When dual cation-doped m-Hf$_{0.5}$Zr$_{0.5}$O$_2$ (P21/c) with La on 12.5% and Si on 6.25% of cation sites and charge-compensating vacancies on 3.12% of O sites (stress-free, one quasi-random Hf13Zr13La4Si2O62 cell) is calculated with r2SCAN+rVV10, the mass density is 7.379 g/cc and the effective polar phonon frequency ω$_{eff}$ is 320 cm-1.
We ran PW6B95-D3(BJ)//ωB97X-D3(BJ) on the gas-phase complex formed between CH$_3$C(O)OH and cyclic NHSiH$_2$NHSiH$_2$ before they react to yield CH$_3$C(O)OSiH$_2$NHSiH$_2$NH$_2$ (singlet; second reactant: a molecular model of a silazane ring of two Si; surface modeled: silicon nitride) (remark: not checked against measurements; a structure keeps a stray imaginary mode) and found that its H − H(separated reactants) at 298 K is -31.1 kJ/mol.
We ran RPBE//r2SCAN+rVV10 on the reaction Ni(PEt3)2* + 2 Cl* → Ni vacancy + NiCl2(PEt3)2(g) at a top Ni atom (originally bonded to 5 Cl) on (10$\bar{1}$4) surface of NiCl$_2$ (1.44 nm² cell) (remark: not checked against measurements; another spin state is close in energy) and found that its desorption energy of the volatile etch product is -0.40 eV.
We ran PBEsol on r2SCAN geometries on the (10$\bar{1}$2) coherent twin boundary in elemental ruthenium (P6$_3$/mmc) (remark: not checked against measurements) and found that its fault energy per unit area is 1028 mJ/m².
When the gas-phase oxidative addition Ru(cymene) + HCl → RuH(cymene)Cl (cymene: p-cymene) is calculated with PBE0-D3(BJ)//ωB97X-D3(BJ) (ωB97X-V for some structures) (remark: the same calculation in ωB97M-V missed its lab check on transition metals' reaction enthalpies), the enthalpy change of the reaction at 298 K is -242.5 kJ/mol.
When the loss of Br from Al(N(CH$_3$)$_2$)Br* to form Al(N(CH$_3$)$_2$)* and Br* on the mixed Al/Sc termination of Al$_3$Sc(111) is calculated with rev-vdW-DF2 (remark: this method missed its lab check), the barrier height from the adsorbed reactant to the transition state is 0.40 eV.
When Lu$_4$B$_3$C$_4$ (P$\bar{1}$) (r2SCAN structure, axes a < b < c) is calculated with PBEsol + Boltzmann transport with a constant mean free path (remark: the same calculation in r2SCAN missed its lab check; the mean Hall coefficient's sign depends on the scattering that is assumed; so anisotropic that a polycrystal's value can lie far from the mean), the 295 K ordinary Hall coeff. (low field, avg. over directions, − for electrons, + for holes) is 1.63 ×10⁻¹⁰ m³/C.
We ran rev-vdW-DF2//r2SCAN+rVV10 on the reaction Si(nPr)Cl3 → SiC3H7Cl* + Cl* + Cl* (in which further bonds part too; Si(nPr)Cl3 = trichloro(propyl)silane) on W(110) (clean surface) (1.13 nm² cell) (remark: r2SCAN+rVV10 missed its lab check on barriers; a lower path may exist) and found that its reaction barrier from the adsorbed state is 0.35 eV and its transition-state energy relative to the separated reactants is -0.47 eV.
When the CHCCC* fragmentation step giving CCC* + CH* on a θ-CuAl$_2$(001) slab terminated by Al is calculated with RPBE//rev-vdW-DF2 (remark: the surface itself rearranges), the barrier height from the adsorbed reactant to the transition state is 1.68 eV.
We ran HSE on Al on La's site next to interstitial H in hexagonal La2O3 (P-3m1) (in its lowest form at each charge) (remark: not checked against measurements) and found that its lowest eigenvalue of the elastic dipole tensor in charge state -1, with the Fermi level at the VBM (positive for lattice expansion) is -6.0 eV, its middle eigenvalue of the elastic dipole tensor, charge state -1, E$_F$ at the valence band maximum (positive for lattice expansion) is -3.9 eV and its largest principal value of the elastic dipole tensor in charge state -1 with the Fermi level at the VBM (positive for lattice expansion) is 3.1 eV.
When the gas-phase dissociative electron attachment e⁻ + Rh(NH2)(chd) → Rh(chd)⁻ + NH2 (chd: 1,3-cyclohexadiene) is calculated with PBE0-D3(BJ)//ωB97X-D3(BJ) (remark: not checked against measurements), the thermodynamic threshold (T = 0 K) is 3.04 eV.
When an anatase cell of 8 TiO$_2$ units with 1 In and 1 Ta occupying Ti positions (lowest arrangement found, stress-free, space group P-42m, the ideal anatase cell's axes a ≤ b) is calculated with LDA (remark: not checked against measurements; its symmetry isn't settled), the lattice constant a is 3.778 angstrom, the unit-cell dimension b is 3.778 angstrom, the c-axis length is 9.800 angstrom and the formula-unit volume is 34.97 Å3.
When the reaction O-H* + Ru(tmm)(CO)3 → O-Ru(CO)3(tmm·H)* (Ru(tmm)(CO)3 = tricarbonyl(trimethylenemethane)ruthenium) at a full inhibitor layer of 3-hexyne (bound by hexyne + H* → C6H11*; 2.5 per nm²), less one molecule per cell, on amorphous HfO$_2$ surface with an OH density of 6.7 nm⁻² (1.19 nm² cell, gas at 10 Pa) is calculated with transition-state theory on optB88-vdW//r2SCAN+rVV10 (remark: not checked against measurements; from a constrained structure, not a true saddle; one patch of a glass that a learned potential made; the true top may be higher; with estimated vibrations), the activation energy for reaction out of the adsorbed state from the Arrhenius equation at 250 °C is 1.31 eV, the common logarithm of the forward reaction rate coefficient (per second, from the adsorbed state) at 250 °C is -0.7, the log10 of the reverse rate constant in s⁻¹ at 250 °C is 5.3 and the log₁₀ of the forward reaction rate per surface site (s⁻¹) at 250 °C, back reaction ignored is -5.5.
When the reaction Ru(tmm)(CO)3 → Ru(tmm)(CO)2* + CO* (Ru(tmm)(CO)3 = tricarbonyl(trimethylenemethane)ruthenium) at a full inhibitor layer of butanethiol (bound by BuSH → C4H9S* + ½ H2; 6.1 per nm²), less one molecule per cell, on Cu(111) (clean surface) (1.48 nm² cell, gas at 10 Pa) is calculated with transition-state theory on r2SCAN+rVV10 (remark: not checked against measurements; from a constrained structure, not a true saddle; the inhibitors move aside, over an unknown barrier; the product can fall back, so it assumes a further step that takes 1 s; with estimated vibrations), the log10 of the net turnover frequency in s⁻¹ at 150 °C, neglecting competing reactions is -36.9, the log10 of the net turnover frequency in s⁻¹ at 250 °C, neglecting competing reactions is -32.3 and the log10 of the net turnover frequency in s⁻¹ at 350 °C, neglecting competing reactions is -29.2.
When an As dangling bond (backed by one Al, one Ga and one In) with added F near the interface of Al2O3 on As-terminated In0.5Ga0.5As(001) (0.8 Å into the In0.5Ga0.5As from interface 2, the lower As-terminated (001) face of In0.5Ga0.5As against Al2O3) is calculated with HSE (remark: one site in one model; shallow levels aren't counted; a lower structure may be missing; the passivant doesn't stay bonded at the defect; the defect moves or rebonds away from this site), the thermodynamically stable charge state for E$_F$ at the In$_{0.5}$Ga$_{0.5}$As valence band maximum is -1 e and the stable charge state for the Fermi level at the In$_{0.5}$Ga$_{0.5}$As conduction band minimum is -2 e.
We ran RPBE on Mo(Ag) Σ3 (112)/[1$\bar{1}$0] symmetric tilt grain boundary, bcc Mo host with Ag at the boundary (one solute atom per 0.73 nm²) (remark: the same calculation in r2SCAN missed its lab check) and found that its min E$_{seg}$ vs. substitutional solute in bulk Mo (E$_{seg}$ < 0: segregation favored) is -0.36 eV.
When the reaction Co(iPr-dad)* → Co(CH3CH(CH3)NCHCHNC(CH3)CH3)* + H* on Al/Co-terminated CoAl(110) (iPr-dad: 1,4-diisopropyl-1,4-diazabutadiene) is calculated with harmonic transition-state theory on rev-vdW-DF2 (remark: this method missed its lab check on barriers), the log10(k$_f$/s⁻¹) at 200 °C is 12.5, the log10(k$_f$/s⁻¹) at 300 °C is 12.6, the log10(k$_f$/s⁻¹) at 400 °C is 12.6 and the lg(k$_{rev}$/s⁻¹) at 300 °C, site-normalised, unit coverages is 8.0.
We ran r2SCAN + a Boltzmann size-effect model on η2-AlCu (C2/m) ((011) top surface, current in that plane and perpendicular to [01-1], single crystal with fully diffuse surfaces) (remark: not checked against measurements; its bulk resistivity comes from a calculation that missed its lab check) and found that its resistivity of a 5 nm wide square wire at 295 K is 37.0 μΩ·cm, its resistivity of a 10 nm wide square wire at 295 K is 21.7 μΩ·cm and its resistivity of a 20 nm wide square wire at 295 K is 13.8 μΩ·cm.
When the gas-phase protolysis Si(CH3)3(N(CH3)2) + HCOOH → Si(CH3)2(N(CH3)2)(OCHO) + CH4 is calculated with r2SCAN-D4//ωB97X-D3(BJ), the enthalpy change of the reaction at 298 K is -122.0 kJ/mol.
When an O vacancy near the interface of amorphous SiO2 on amorphous InGaZnO4 (model 2) (0.5 Å into the amorphous InGaZnO4 from interface 2, total charge 0, reaction: among the atoms of the O vacancy + H2, a step that breaks In-Si, Zn-O and H-H and forms In-O, In-O, In-O, In-H, Zn-O, Zn-O and Si-H) is calculated with r²SCAN (remark: one path at one site in one model; a more direct path may be much lower; not checked against measurements), the ΔE‡ (forward) is 1.16 eV and the E$_a$,rev is 2.16 eV.
We ran rev-vdW-DF2 on SiClCH₃ adspecies on the Si termination of Mo₅Si₃(110) and found that its shortest Si–Mo bond length between adsorbate and surface is 2.52 angstrom, its internal C-H bond length of the adsorbate is 1.10 angstrom, its internal C-Si bond length of the adsorbate is 1.88 angstrom and its internal Si-Cl bond length of the adsorbate is 2.12 angstrom.
We ran HSE on LaGa6 (P4/nbm) (r2SCAN structure) and found that its ρ₀λ product along a (constant mean free path approximation) is 24.3 ×10⁻¹⁶ Ω m², its ρ₀λ product along c (constant mean free path approximation) is 69.6 ×10⁻¹⁶ Ω m² and its ρ·λ (constant-MFP model, with ρ taken as 3/Tr σ) is 31.0 ×10⁻¹⁶ Ω m².
When Li and P co-doped wurtzite AlN (4.17% and 4.17% of cation sites, respectively) (stress-free, one quasi-random Al44Li2P2N48 cell) is calculated with r2SCAN+rVV10 (remark: this method missed its lab check), the electromechanical coupling factor kt² is 6.9 %.
When a vacuum-separated ZrO$_2$ ($\bar{1}$11) slab containing 6 cation layers and constructed from the monoclinic structure (space group P21/c) (bare, doped with 1 Sr for Zr and 1 O vacancy per 44 Å² cell, dopants in the second cation layer) is calculated with LDA on r2SCAN+rVV10 geometries (remark: the same calculation in r2SCAN+rVV10 missed its lab check), the segregation energy from the film's middle (negative if favorable) is -0.544 eV per Sr.